K3Ag2MnCl9 [P-3m1, No. 164] by r2SCAN+U+rVV10 -> magnetic moment 0.00 Bohr magnetons per atom
NiMn2Se3 [P21/m, No. 11] by r2SCAN+rVV10 -> magnetic moment 0.00 Bohr magnetons per atom
VMo2S4 [C2/m, No. 12] by r²SCAN -> magnetic moment 0.00 Bohr magnetons per atom
Pa6CBr15 [Im-3m, No. 229] by r2SCAN+rVV10 -> magnetic moment 0.14 Bohr magnetons per atom
La3CoSi3 [P-1] by r²SCAN -> magnetic moment 0.00 Bohr magnetons per atom
Ca4SiBi [C2/c] by r²SCAN -> magnetic moment 0.06 Bohr magnetons per atom
Ti9In2Ga [P4/mmm, No. 123] by r²SCAN -> magnetic moment 1.12 Bohr magnetons per atom
Ti2Mn2Fe2GaAl [P-4m2] by r²SCAN -> magnetic moment 1.04 Bohr magnetons per atom
LiBaNpTe3 [Cmcm, No. 63] by r2SCAN+rVV10 -> magnetic moment 0.00 Bohr magnetons per atom
Cs2TlTiCl6 [P-1, No. 2] by r2SCAN+U+rVV10 -> magnetic moment 0.10 Bohr magnetons per atom
AcCoIrO6 [P312] by r2SCAN+U -> magnetic moment 0.00 Bohr magnetons per atom
Ta3V8Au [P3m1, No. 156] by r²SCAN -> magnetic moment 0.00 Bohr magnetons per atom